DFT results

When monoclinic HfO$_{2}$ (space group P2$_{1}$/c) (at 5 gigapascals) is calculated with PBE, the CBM effective mass is 1.26 m0.
We ran HSE03 on a sheet of HfZrS2Se2 (+1% biaxial strain in its plane) and found that its theoretical electronic band gap is 1.32 eV.
When orthorhombic Lu$_{2}$FeCoC$_{2}$ (space group Pmmm) is calculated with r2SCAN, the spin polarisation in the vicinity of the Fermi level is -7.13 % and the largest single-site spin moment (m$_{max}$) is 1.503 Bohr magnetons.
We ran PBE on tetragonal ordered MgS$_{0.5}$Se$_{0.5}$ (space group P-4m2) and found that its calculated density is 2.661 g/cc, its mean nearest-neighbor separation is 2.507 Å, its lattice parameter a is 4.132 Å, its unit cell dimension c is 5.835 Å and its average nearest-neighbor distance at the 4-coordinate Mg site is 2.530 Å.
We ran r2SCAN+rVV10 on orthorhombic TiTaSiGe (space group Pmm2) (uniaxial strain ε = +1% along [010]) and found that its theoretical electronic band gap is 0.00 eV.
We ran EAM (force field) on CoCu (space group I41/amd) (remark: without LO-TO splitting) and found that its highest Γ-point phonon frequency is 301 cm-1.
We ran HSE03 on trigonal ordered Sn$_{0.75}$Si$_{0.25}$ (space group P3m1) (-2% (0001) biaxial strain) (remark: doubtful: the step to a band edge, which was taken from another method's bands, may not hold here) and found that its theoretical min. direct gap is 0.233 eV.
When orthorhombic BaMnPbBi (space group Imm2) is calculated with PET-OMat-S (machine-learned potential) (remark: doubtful: it relaxed to a cell whose proportions differ from the given one's by over 8%), the bulk modulus B$_{0}$ is 30 GPa.
We ran r2SCAN on trigonal YScGa$_{2}$O$_{6}$ (space group P-3m1) (+3% (10-10) biaxial strain) and found that its harmonic average of the effective mass of holes over crystal directions is 1.231 m0, its strain-induced change in total energy is 17.33 meV/atom and its average of the two in-plane principal stresses (tension taken as positive) is 7.922 GPa.
When tetragonal CaMn$_{2}$B$_{2}$O$_{6}$ (space group I4/mcm) is calculated with PBE+U, the lattice parameter a is 9.421 Å and the unit cell dimension c is 6.255 Å.
When tetragonal LaYTi$_{2}$O$_{6}$ (space group P4/mmm) is calculated with PBE, the formation energy from the elements is -3.09 eV per atom.
When hexagonal ordered Sn$_{0.25}$Ge$_{0.75}$ (space group P6$_{3}$mc) is calculated with PBEsol, the formation energy from the elements is 0.06 eV per atom.
When tetragonal CoNiAl$_{2}$ (space group P4/mmm) (at 1.5 gigapascals) is calculated with PBEsol (remark: without LO-TO splitting), the highest Γ-point phonon frequency is 390 cm-1.
When monoclinic Y$_{3}$Sc$_{4}$N$_{7}$ (space group C2/m) (-1.2% (001) biaxial strain) is calculated with PBE (remark: doubtful: the gap is so narrow that the bands may be crossed or inverted), the theoretical min. direct gap is 0.684 eV.
We ran r2SCAN on orthorhombic ordered Hf$_{0.6}$Zr$_{0.2}$Ti$_{0.2}$N (space group Imm2) and found that its distance from zirconium to the furthest atom in its first coordination sphere is 2.307 Å.
When Ca3In2Sb4 (space group Pnnm) is calculated with SevenNet-0 (machine-learned potential), the bulk modulus B$_{0}$ is 31 GPa.
We ran r2SCAN+rVV10 on monoclinic Au$_{3}$Cd$_{2}$ (space group C2/m) and found that its density of electronic states g(E) within roughly 0.2 eV on either side of the Fermi level is 0.254 states/eV per atom.
When LiPF6 (space group R-3) (+2% biaxial strain in the (0001) plane) is calculated with PBE, the atomic volume is 12.2 Å³/atom.
We ran PET-OMat-S (machine-learned potential) on TiMoCoNi (space group F-43m) and found that its lowest optical phonon frequency at Γ (imaginary shown as negative) is 178.8 cm-1.
We ran PBEsol on Sc2Ni2SnTe (space group R3m) (remark: doubtful: the gap is so narrow that the bands may be inverted) and found that its CBM effective mass is 0.74 m0.
When monoclinic B$_{8}$N$_{7}$P (space group Pm) (uniaxial strain ε = -0.8% along [010]) is calculated with PET-MAD-S 1.6 (machine-learned potential), the atomic volume is 6.5 Å³/atom.
We ran PBEsol on tetragonal ordered PbS$_{0.25}$Se$_{0.75}$ (space group P4/mmm) (uniaxial strain ε = -1.5% along [001]) and found that its lattice parameter a is 4.283 Å, its unit cell dimension c is 11.96 Å, its calculated density is 8.310 g/cc, its mean nearest-neighbor separation is 2.969 Å, its minimum first-shell coordination distance d$_{min}$ of Pb is 2.930 Å and its distance from lead to the furthest atom in its first coordination sphere is 3.049 Å.
When orthorhombic ordered Cd$_{0.5}$Zn$_{0.5}$S$_{0.5}$Se$_{0.5}$ (space group Pmm2) (+1.6% (001) biaxial strain) is calculated with PBE, the lattice parameter a is 4.140 Å, the length of lattice vector b is 4.190 Å, the unit cell dimension c is 5.766 Å, the calculated density is 4.795 g/cc, the mean nearest-neighbor separation is 2.475 Å and the minimum first-shell coordination distance d$_{min}$ of S is 2.413 Å.
When cubic ZrSiO$_{4}$ (space group F-43m) is calculated with HSE06, the theoretical min. direct gap is 6.468 eV.